hexagonal LaCuSb (space group P6$_{3}$/mmc)
functional: LDA
density of states within about 0.2 eV of the Fermi energy: 0.842 states/eV per atom

cubic FePdNi$_{4}$ (space group F-43m)
functional: r²SCAN
V/N: 11.8 Å³/atom

α-Bi
functional: r²SCAN
remark: doubtful
density of states within about 0.4 eV of the Fermi energy: 0.149 states/eV per atom

monoclinic MgCdHg$_{2}$Se$_{4}$ (space group Pm)
functional: HSE06
minimum optical phonon frequency ω$_{min}$ at the Γ point (imaginary modes negative): 23.44 cm^-1

tetragonal Co$_{2}$AlSi (space group P4/mmm)
functional: LDA (VWN)
magnetic moment: 0.24 μB/atom

tetragonal ZrV$_{3}$N$_{4}$ (space group I4/mmm)
functional: PET-MAD-S 1.6 (machine-learned potential)
minimum optical phonon frequency ω$_{min}$ at the Γ point (imaginary modes negative): -195.3 cm^-1

GaAlP2 (space group R3m), -0.75% biaxial strain in the (0001) plane
functional: PET-OMAD-S (machine-learned potential)
strain energy per atom: 1.268 meV/atom
average in-plane stress (σ$_{xx}$ + σ$_{yy}$)/2 (tensile > 0): -1.347 GPa

hexagonal Y$_{3}$AuAl$_{3}$Ge$_{2}$ (space group P-62m)
functional: GGA-PBEsol
density of states within about 0.2 eV of the Fermi energy: 0.477 states/eV per atom
G$_{Hill}$: 47.75 GPa
VRH Young's modulus: 121.9 GPa
c$_{11}$: 130.6 GPa
c$_{12}$: 71.83 GPa
c$_{13}$: 60.38 GPa